| Crystal | Space group | Case | Theory | Remark | Result |
|---|---|---|---|---|---|
| Si(100)-(2×1) with two H atoms per dimer, one at each end | - | O atom (bonded to 2 Si of the surface; accepting an H bond from O) of reacted H2O2 (split into O (on Si) and H2O (with no bond to the surface)), areal coverage of 0.85 per square nanometer | HSE06 ΔSCF on r2SCAN+rVV10 geometries | other products may be lower | O 1s binding energy (referenced to the vacuum level of the adsorbate-free surface, calibrated to one measured line) 536.10 eV |
| cuprite (dicopper oxide) | - | substitutional tin on the copper site (Sn_Cu) | r2SCAN with HSE06 band edges | - | q_max (stable charge states) 1 e |
| N2H4(a) → 2 NH2(a) over Ru(0001) | - | - | harmonic transition-state theory on RPBE//rev-vdW-DF2 | - | log₁₀ of the forward rate constant k_f (s⁻¹) at 200 °C 10.7; log₁₀ of the forward rate constant k_f (s⁻¹) at 300 °C 11.1; log₁₀ of the forward rate constant k_f (s⁻¹) at 400 °C 11.4; common logarithm of the rate constant of the back reaction in s⁻¹ per site, at 300 °C and unit coverages -3.5; log₁₀ of the surface reaction probability per collision from the gas phase at 300 °C -0.2 |
| aqueous cleavage of the Si-O bond of Si(OH)F2-OSiH3 (a cluster model of SiO2) by water (helped by NH4⁺) | - | associative pathway, 3 additional explicit waters, etchant concentration 1 mol/L | r2SCAN-D4/SMD//B3LYP-D4 | this method missed its lab check | free energy of activation ΔG_act (25 °C, max. rise from reactants or any prior minimum) 44.4 kJ mol⁻¹; log10(k_Eyring/s⁻¹) per bond at 25 °C with 1 mol/L etchant 5.0 |
| the aqueous equilibrium [HfF4(OH)2]²⁻ + HF ⇌ [HfF5(OH)]²⁻ + H2O | - | - | r2SCAN-D4/SMD//B3LYP-D4 with 12 explicit outer waters | not checked against measurements, and ωB97M-V/SMD's mean absolute error on binding constants is 1.8 log units | base-10 logarithm of the equilibrium constant at 25 °C 6.2 |
| 4H-carborundum | - | silicon–oxygen complex (Si_C–O_i), 4H, q = -2, Cs symmetry | RPBE at r2SCAN's lattice | - | ⟨d(O–Si)⟩ over 2 Si neighbors of the defect O 1.769 Å |
| reaction of the OH⁻ ion with Si(GeH3)2F-H (a cluster model of SiGe) in water that breaks the Si-H bond | - | associative pathway, 3 additional explicit waters, etchant concentration 1 mol/L | ωB97M-V/SMD//B3LYP-D4 | this method missed its lab check; in ωB97M-V/SMD it lies below a neighboring minimum, so is no barrier from that side | first transition-state Gibbs energy referenced to infinitely separated reactants (silicon–oxygen bond formation and 2 hydrogen transfers, 25 °C) 33.2 kJ mol⁻¹ |
| [Cd(OH)2(H2O)4] in water | - | octahedral, spin multiplicity 1 | B3LYP-D4/C-PCM with 12 explicit outer waters | - | d_avg(Cd–OH) 2.217 Å; average Cd–O distance to the coordinated water molecules 2.447 Å; average number of H-bonds donated to outer-shell waters 9; average number of solute–outer water hydrogen bonds with the solute as acceptor 5.5 |
| substoichiometric polar Pca2_1 Hf0.5Zr0.5O2 with uncompensated oxygen vacancies occupying 1.56% of the O sublattice | - | coherently strained (001) film, 0% biaxial, disorder represented by one Hf16Zr16O63 quasirandom cell, single ferroelectric domain, 1-axis long, 3-axis parallel to the fluorite-referenced polarization | DFT (PBEsol) | not checked against measurements | C44 86 GPa; C55 89 GPa; C66 127 GPa |
| AlH2(N(CH3)3)* decomposition to AlH2* and N(CH3)3* over Ir(111) | - | - | harmonic transition-state theory on r2SCAN+rVV10//rev-vdW-DF2 | the same calculation in rev-vdW-DF2 missed its lab check on barriers | log₁₀ of the forward rate constant k_f (s⁻¹) at 200 °C -4.0; log₁₀ of the forward rate constant k_f (s⁻¹) at 300 °C -0.9; log₁₀ of the forward rate constant k_f (s⁻¹) at 400 °C 1.3 |
| amorphous TiO2 surface with an OH density of 4.1 nm⁻² | - | reaction [C5H6N]* + Ru(tmm)(CO)3 → [C5H6N]Ru(tmm)(CO)2* + CO (Ru(tmm)(CO)3 = tricarbonyl(trimethylenemethane)ruthenium) at a full inhibitor layer of pyridine (bound by pyridine + H* → C5H6N*; 1.4 per nm²), less one molecule per cell,, 1.46 nm² supercell, gas pressure 10 Pa | transition-state theory on ωB97M-V//r2SCAN+rVV10 | not checked against measurements; a product has no bond to the surface, and might desorb; an unconfirmed saddle; one patch of a glass that a learned potential made; with estimated vibrations | log10(net TOF / s⁻¹) at 150 °C, without competing reactions -15.3; log10(net TOF / s⁻¹) at 250 °C, without competing reactions -12.6; log10(net TOF / s⁻¹) at 350 °C, without competing reactions -10.7 |
| amorphous HfO2 surface with an OH density of 6.7 nm⁻² | - | reaction butanal → butanal* (bound by its C and its O), 1.19 nm² supercell, gas pressure 10 Pa | transition-state theory on rev-vdW-DF2//r2SCAN+rVV10 | this method missed its lab check on sticking probabilities; one patch of a glass that a learned potential made; the product can fall back, so it assumes a further step that takes 1 s; with estimated vibrations | log10(net TOF / s⁻¹) at 150 °C, without competing reactions -6.6; log10(net TOF / s⁻¹) at 250 °C, without competing reactions -8.0; log10(net TOF / s⁻¹) at 350 °C, without competing reactions -8.9; log10(net TOF / s⁻¹) at 450 °C, without competing reactions -9.5 |
| the aqueous cleavage of the In-P bond of InCl2(H2O)-PH2 (a cluster model of InP) by HF | - | 3 further explicit waters, etchant at 1 mol/L, a path on which the metal first binds the new group | LC-ωPBE-D3(BJ)/SMD//B3LYP-D4 | this method missed its lab check; the metal has fewer neighbors than in many solids, so may react far more easily than its film; the metal may hold too few waters; ωB97M-V's barriers on metals are below measured ones | free energy of activation ΔG_act (25 °C, max. rise from reactants or any prior minimum) 49.5 kJ mol⁻¹; log10(k_Eyring/s⁻¹) per bond at 25 °C with 1 mol/L etchant 4.1 |
| amorphous In-Ga-Zn-O (In:Ga:Zn = 2:1:1) | - | Zn atom (bonded to 4 O; 3.01 Å from the defect) at interstitial H (charge +1; as a hydroxyl; nearest metals Ga at 2.4 Å, In at 2.5 Å, Zn at 2.6 Å, In at 2.6 Å and Zn at 3.0 Å) | LAK on r2SCAN geometries | such values missed their lab check; a learned potential made the glass | ⁶⁷Zn quadrupolar coupling constant C_Q -15.0 MHz |
| the aqueous cleavage of the Ga-O bond of Ga(OH)2(H2O)-OSn(OH)3 (a cluster model of an oxide of In, Ga, Zn or Sn, such as IGZO or ITO) by water | - | 3 further explicit waters, in pure water, hydrolysis | PBE0-D3(BJ)/SMD//B3LYP-D4 | this method missed its lab check; the metal has fewer neighbors than in many solids, so may react far more easily than its film; the metal may hold too few waters; ωB97M-V's barriers on metals are below measured ones; forms with a further bridge, which can be much lower, were left out | free energy of activation ΔG_act (25 °C, max. rise from reactants or any prior minimum) 25.9 kJ mol⁻¹; log10 of the per-bond transition state theory rate in s⁻¹ at 25 °C in pure H2O 8.3 |
| N vacancy near the Si3N4/polar-Al0.25Ga0.75N interfaces | - | 3.4 Å into the amorphous Si3N4 from interface 1, the metal face, (0001), of Al0.25Ga0.75N against Si3N4, at a site bonded to 3 Si | HISS | one site in one model; includes a wider rearrangement of the stack; the same calculation in HSE06 missed its lab check | thermodynamic charge transition level ε(+1/0) referenced to the Al0.25Ga0.75N valence band maximum 3.25 eV; thermodynamic charge transition level ε(0/-1) referenced to the Al0.25Ga0.75N valence band maximum 3.55 eV |
| an O vacancy near the interface of amorphous HfO2 on amorphous Al2O3 | - | 0.9 Å into the amorphous HfO2 from interface 1, total charge 0, reaction: among the atoms of the O vacancy + H2, a step that breaks Hf-H, Hf-H and Al-H and forms Hf-H, Hf-H and Al-H | hybrid DFT (HSE06) | one path at one site in one model; a more direct path may be much lower; not checked against measurements | saddle-point energy relative to the neutral site and H2 at infinite separation 0.98 eV |
| one tantalum atom on an unsupported 1T-SnS2 monolayer with two sulfur vacancies, one on each side, at the closest possible distance | - | - | rev-vdW-DF2 on r2SCAN+rVV10 geometries | not checked against measurements; a trap on the path costs more to leave | permeation barrier across the sheet, referenced to the landing site 0.81 eV |
| amorphous In-Ga-Zn oxide (In:Ga:Zn = 2:2:1) | - | O atom (bonded to 2 In and 1 Ga; to 3 In and 1 Ga without the defect; 3.89 Å from the defect) at interstitial H (charge +1; as a hydroxyl; nearest metals In at 2.5 Å, In at 2.7 Å, In at 2.7 Å, In at 2.7 Å and Zn at 2.7 Å) | LAK on r2SCAN geometries | such values missed their lab check; a learned potential made the glass; includes a lasting rearrangement of the glass | C_Q(¹⁷O) 4.04 MHz |
| polar orthorhombic (Pca21) ZrO2 with Sc on 6.25% of the cation sites and compensating vacancies on 1.56% of the O sites | - | coherently strained (001) film, -3% biaxial, disorder represented by one Zr30Sc2O63 quasirandom cell, single ferroelectric domain, 1-axis long, 3-axis parallel to the fluorite-referenced polarization | DFT-LDA | not checked against measurements; functionals disagree widely | e33 -0.56 C m⁻² |
| ZnF2(110) slab with one more ZnF2 unit | - | reaction Zn(CH3)* + F* → ZnF(CH3)(g) at the added Zn atom (originally bonded to 5 F), 1.65 nm² slab cell | r2SCAN+rVV10 | not checked against measurements | desorption energy of the volatile etch product 1.76 eV |
| KCu4Sb2 | R-3m, #166 | r2SCAN-optimized geometry | LAK + Boltzmann transport with a constant relaxation time | the same calculation in r2SCAN missed its lab check on Hall coefficients for a constant mean free path; the mean Hall coefficient's sign depends on the scattering that is assumed; so anisotropic that a polycrystal's value can lie far from the mean; numerically unsure, as it hardly conducts in one direction | ordinary Hall coefficient for B ∥ a and ω_cτ ≪ 1 at 295 K (R_H < 0 for electrons) -3.98 ×10⁻¹⁰ m³/C; ordinary Hall coefficient R_0 in the low-field limit (T = 295 K, H ∥ c, negative for electrons) 4.62 ×10⁻¹⁰ m³/C; directional mean of the ordinary Hall coefficient for ω_cτ ≪ 1 at 295 K (R_H < 0 for electrons) -1.11 ×10⁻¹⁰ m³/C |
| Si-terminated PtSi(011) slab (axes b < a < c) carrying adsorbed SiH3N(CH3)2 | - | - | RPBE//rev-vdW-DF2 | the same calculation in rev-vdW-DF2 missed its lab check | E_ads (negative if bound) -0.31 eV; formation energy referenced to gas-phase CH4, NH3, SiH4 and H2 1.82 eV |
| copper | Fm-3m, #225 | interstitial C paired with Ta substituting for Cu, 108-site supercell, pair separation 1.98 Å, 4 common host neighbors, C coordinated by 5 Cu | PBEsol on rescaled r2SCAN geometries | not checked against measurements | E_bind (> 0 attractive, < 0 repulsive) 0.833 eV |
| gaseous SbF2⁻ | - | singlet, anion of: antimony difluoride | r2SCAN-D4//ωB97X-D3(BJ) | - | triplet energy relative to the singlet (without ZPE) 0.15 eV |
| Si4O5N2 glass | - | one Ne atom, guest in the most stable position of one cell, its centre 2.74 Å from the nearest atom of the empty glass, nearest guest–host pair Ne–O at 2.77 Å | r2SCAN on r2SCAN+rVV10 geometries | not checked against measurements; a learned potential made the glass | solution energy (relative to the free gas, negative if bound) -0.04 eV |
| bare TiN(100) surface versus an amorphous SiO2 surface with 4.1 OH per nm² | - | initial uptake of (1-ethyl-1,4-cyclohexadiene)(ethylbenzene)ruthenium after the inhibitor bis(dimethylamino)dimethylsilane (100 Pa; a layer with a one-molecule gap in each cell wherever it stays), P_prec = 10 Pa | transition-state theory on rev-vdW-DF2//r2SCAN+rVV10 (no better than guessing on published processes) | this method missed its lab check on sticking probabilities; first steps on ideal surfaces, not a film's selectivity; one patch of a glass that a learned potential made; the limits are for a further step that takes 1 s or no time; the reference surface relaxed to a lower form; the slab has a lower form; this approach missed its lab check on selectivity; uptake on SiO2 is rough; uptake on TiN(100) is rough | log₁₀ of uptake rate on TiN(100) over SiO2 (lower limit, 150 °C) 8.5; log₁₀ of uptake rate on TiN(100) over SiO2 (lower limit, 250 °C) 7.0; upper limit of log10 of the uptake rate on TiN(100) over that on SiO2 at 150 °C 13.0; upper limit of log10 of the uptake rate on TiN(100) over that on SiO2 at 250 °C 13.4 |
| O-for-N substitution at the (21-30) 180° domain wall of wurtzite-structure AlN | - | kinked IDB*, kink spacing 2½ cells, migrating by kink motion, charge state +1, one defect per 82 Å² of wall | r2SCAN on r2SCAN+rVV10 geometries | not checked against measurements; uncorrected for its images' field, which can attract the wall | E_bind (defect–wall, positive when attractive) 0.140 eV; abs(ΔE) between the two domains 0.000 eV |
| the gas-phase dissociation AlMe(NMe2)2 → Al(NMe2)2 + CH3 | - | - | B2GP-PLYP-D3(BJ)//ωB97X-D3(BJ) | not checked against measurements | bond dissociation energy at 0 K 3.53 eV |
| TiN (100), bare | - | reaction [C4H4N]* + Ru(EtCp)2 → EtCp* + [C4H4N]Ru(EtCp)* (Ru(EtCp)2 = bis(ethylcyclopentadienyl)ruthenium) at a full inhibitor layer of pyrrole (bound by pyrrole → C4H4N* + ½ H2; 3.9 per nm²), in-plane cell area 1.78 nm² | rev-vdW-DF2//r2SCAN+rVV10 | not checked against measurements; from a constrained structure, not a true saddle; the constraint may raise the top | ΔE‡ relative to the separated reactants 2.24 eV; activation barrier from the adsorbed state 2.65 eV |
| aqueous cleavage of the Si-B bond of SiH2(OH)-BH3⁻ (a cluster model of boron-doped silicon) by F⁻ | - | 3 additional explicit water molecules, 1 M etchant, direct pathway without adduct formation | ωB97M-V/SMD//B3LYP-D4 | this method missed its lab check; continuum solvation is poor at so high a charge | E_el(reactant complex) − E_el(separated reactants) -37.8 kJ mol⁻¹; electronic energy of the first transition state relative to the separated reactants (H transfer) 94.3 kJ/mol; electronic energy of the intermediate relative to the separated reactants (with the bond whole) 8.4 kJ/mol; electronic energy of the second transition state relative to the separated reactants (Si-F forms and Si-B breaks) 20.1 kJ/mol; electronic energy of the exit-channel complex relative to the separated-reactant asymptote -119.1 kJ mol⁻¹ |
| the gas-phase dissociative ionization e⁻ + ZrOI2 → ZrOI + I⁺ + 2 e⁻ | - | - | ωB97M-V//ωB97X-D3(BJ) | not checked against measurements; includes a large, rough spin-orbit shift | thermochemical threshold at 0 K 13.91 eV |